formula & space group & case & theory & result \\
\hline
Al2PAs & R3m & +2% biaxial strain in the (0001) plane & DFT-PBEsol & strain energy per atom 8.861 meV/atom; mean biaxial stress (tension positive) 3.240 GPa \\
elpasolite-type InAgCs$_2$F$_6$ & - & under uniaxial strain of +3% in the [001] direction & MACE-MPA-0 (machine-learned potential) & strain energy per atom 0.832 meV/atom; uniaxial stress (tension positive) 0.442 GPa \\